First-principles data

r²SCAN-L predicts that AgCrTe2 (R-3m) has a magnetic moment of 0.75 μB/atom.